Computed values

[r2SCAN] Sr2Ca7O18H16 in C2/m: formation energy per atom = -2.0 eV atom⁻¹